Simulation summary

* thermal ALD cycle Ni(CO)₄ → purge → Si₂H₆ → purge for NiSi₂ on the Si-terminated (111) surface of NiSi₂, doses: 10 Pa for 2 s then 100 Pa for 10 s, with 5 s purges: a mean-field microkinetic model on r2SCAN+rVV10//rev-vdW-DF2 (worse than guessing on published processes) (remark: this model missed its lab check; growth from the precursor alone may be false; the model has no sink for the precursor's carbon, so any that stays limits growth; self-limited growth) net GPC (Ni, 300 °C) 3.5 atoms/nm², net GPC (Si, 300 °C) 7.1 atoms/nm²
* thermal ALD of NiSi on Ni/Si-terminated NiSi(111) from NiCp(NO), then SiH3N(CH3)2, doses: 10 Pa for 2 s then 100 Pa for 10 s, with 5 s purges: a mean-field microkinetic model on rev-vdW-DF2 (worse than guessing on published processes) (remark: this model missed its lab check; the model has no sink for the precursor's carbon, so any that stays limits growth; saturation is unsure, as dense layers rebuild the surface; no growth of NiSi, with solid SiO2 favoured; that may be false, as this functional puts deposition too far uphill; not yet steady) net GPC (Ni, 300 °C) 0.00 atoms/nm², net GPC (Si, 300 °C) 0.00 atoms/nm²
* thermal ALD of Ni2Si on Ni-terminated δ-Ni2Si(100) (axes b < a < c) from Ni(dmap)2, then SiCl4, then H2, doses: 10 Pa for 2 s then 100 Pa for 10 s then 100 Pa for 10 s, with 5 s purges, dmap: 1-dimethylamino-2-propoxide: a mean-field microkinetic model on r2SCAN+rVV10//rev-vdW-DF2 (worse than guessing on published processes) (remark: this model missed its lab check; growth from the precursor alone may be false; the model has no sink for the precursor's carbon, so any that stays limits growth; self-limited growth; the amount may depend on the film's assumed reach) net GPC (Ni, 400 °C) 3.5 atoms/nm², net GPC (Si, 400 °C) 1.7 atoms/nm²